Formula & Space group & Theory & r²SCAN-calculated μ_0M_s [T] \\
\hline
OsMnLaO6 & P312 & r²SCAN & 0.00 \\